First-principles data

Q: What does r2SCAN with semicore states give for an In atom (bonded to 6 O at 2.12 to 2.43 Å) in amorphous InGaZnO4 (defect-free, quenched sample 6) (remark: such values missed their lab check, which had only other elements; a learned potential made the glass; the sign means little, as η is near 1)?
A: The quadrupole coupling C_Q of ¹¹⁵In is -175 MHz.